Simulation summary

## S5 Ta2 (Pm, No. 6)
r2SCAN+rVV10 results
density: 6.32 g/cm³
energy above competing phases: 10 meV/atom
cohesive energy: 5.64 eV/atom
states at Fermi level: 0.13 per eV per atom